Calculated properties

- Rb8In27Sb19 (No. 146), temperature: 300: r2SCAN+rVV10 lattice thermal conductivity along [001] at 300 K obtained by solving the BTE with r2SCAN force constants 0.43 W m-1 K-1
- TiV2C3 (No. 164): DFT (r2SCAN) electrical resistivity at 300 K 49.0 micro-ohm cm
- Sm7Mo7O30 (No. 148): r2SCAN+U ΔHf -2.81 eV atom⁻¹
- SrSi(BO3)2 (No. 148): hybrid DFT (HSE06) calculated band gap 7.52 eV